vdW-DF-C09 run on Ga2O2ClBr (Pmm2) finished: hole mass (harmonic mean over directions) = 1.284 m_e
r²SCAN run on K2Cd2STeSe (Cm), -0.75% biaxial strain in the (001) plane (remark: doubtful) finished: hole mass (harmonic mean over directions) = 0.561 m_e